DFT results

Crystal, System, Functional, Remark, Result
"Ru (0001), bare", "tris(acetylacetonato)ruthenium adsorbed on a full inhibitor layer of (dimethylamino)trimethylsilane (bound by SiMe3(NMe2) → SiC5H14N* + ½ H2; 1.9 per nm²), 1.57 nm² surface unit cell", transition-state theory on optB88-vdW//r2SCAN+rVV10, not checked against measurements; with estimated vibrations, Arrhenius activation energy of molecular desorption (250 °C) 1.09 eV; log10 of the rate constant of molecular desorption in s⁻¹ (150 °C) 6.5; log10 of the rate constant of molecular desorption in s⁻¹ (250 °C) 9.0; log10 of the rate constant of molecular desorption in s⁻¹ (350 °C) 10.7
"Cu (111), bare", "reaction Ru(EtCp)2 → C14H17Ru* + H* (by C-H scission; Ru(EtCp)2 = bis(ethylcyclopentadienyl)ruthenium) at a full inhibitor layer of butylsilane (bound by SiH3(nBu) → SiC4H11* + ½ H2; 6.1 per nm²), less one molecule per cell,, 1.48 nm² surface unit cell", r2SCAN+rVV10, an unconfirmed saddle, Bader charge of the reacting Cu atom at the transition state 0.18 e; Bader charge of the reacting C atom at the transition state -0.18 e; Bader charge of the reacting H atom at the transition state -0.14 e
"TiN (100), bare", "reaction Ru(chd)(CO)3 → Ru(chd)(CO)2* + CO* (Ru(chd)(CO)3 = tricarbonyl(1,3-cyclohexadiene)ruthenium) at a full inhibitor layer of ethanol (bound by EtOH → C2H5O* + ½ H2; 6.7 per nm²), less one molecule per cell,, 1.78 nm² surface unit cell", r2SCAN+rVV10, not checked against measurements, reaction energy (from the separated reactants to the adsorbed products) 0.59 eV
monoclinic HfO2(-111) hydroxylated to 2.3 OH/nm² at terminal sites and 2.3 OH/nm² at bridging sites, "reaction Hf(NEtMe)4 → Hf(NEtMe)3* + NEtMe* (with further changes of bonds; Hf(NEtMe)4 = tetrakis(ethylmethylamido)hafnium), 1.31 nm² surface unit cell", optB88-vdW//r2SCAN+rVV10, r2SCAN+rVV10 missed its lab check on barriers; crowded by its periodic images, activation barrier (from the adsorbed state) 0.66 eV; transition-state energy (relative to the separated reactants) -1.60 eV
"methylated a-SiO2 representing SiOCH, with surface densities of 2.8 nm⁻² for Si-CH3 and 1.4 nm⁻² for OH", "reaction C3H9Si* + HNMe2 → C5H15NSi + H* (HNMe2 = dimethylamine) at a full inhibitor layer of (dimethylamino)trimethylsilane (bound by SiMe3(NMe2) + H* → SiC3H9* + C2H7N; 0.7 per nm²), 1.45 nm² surface unit cell", ωB97M-V//r2SCAN+rVV10, r2SCAN+rVV10 missed its lab check on layers' densities and losses; a higher saddle may lie on the way; one patch of a glass that a learned potential made; the slab may have a lower form, activation barrier (from the adsorbed state) 1.08 eV; transition-state energy (relative to the separated reactants) 0.71 eV
bare W(110), "reaction Hf(MeCp)2Me2 → C14H19Hf* + H* (by C-H scission; Hf(MeCp)2Me2 = dimethylbis(methylcyclopentadienyl)hafnium) at a full inhibitor layer of (dimethylamino)trimethylsilane (bound by SiMe3(NMe2) → SiC5H14N* + ½ H2; 2.0 per nm²), less one molecule per cell,, 1.48 nm² cell, gas at 10 Pa", transition-state theory on r2SCAN+rVV10, not checked against measurements; other bonds change too; with estimated vibrations, "log10 of the net rate per site in s⁻¹, ignoring competing reactions (150 °C) 4.1; log10 of the net rate per site in s⁻¹, ignoring competing reactions (250 °C) 4.1; log10 of the net rate per site in s⁻¹, ignoring competing reactions (350 °C) 4.0"